| Crystal | Symmetry | Functional | Remark | Volume [Å³/atom] |
|---|---|---|---|---|
| hexagonal Ir3Mn2Ge | P63/mmc | HSE12s | not the ground state | 16 |